First-principles data

Calculations on In2Ga3P3As2 [R3m] with r2SCAN+D3(BJ)-ATM+SOC yield a formation energy per atom of -0.40 eV per atom.
With vdW-DF2, we obtain for ordered K0.5Na0.5SnBi [P4mm] a formation energy per atom of -0.20 eV per atom.
With LDA, we obtain for dicobalt boride (Co2B) [I4/mcm] a formation energy per atom of -0.34 eV per atom.
Calculations on SrAuZn [Imma] with PBEsol yield a formation energy per atom of -0.43 eV per atom.
Calculations on LiGaSSe [I212121] with LDA yield a formation energy per atom of -1.00 eV per atom.
With PBEsol, we obtain for Cd5ZnSe4Te2 [Cm] a formation energy per atom of -0.50 eV per atom.
With HSE06, we obtain for Pt2Rh3Au4 [Fmm2] (remark: doubtful) a formation energy per atom of 0.09 eV per atom.
Calculations on Pb3S2Se [I4/mmm] with r²SCAN yield a formation energy per atom of -0.67 eV per atom.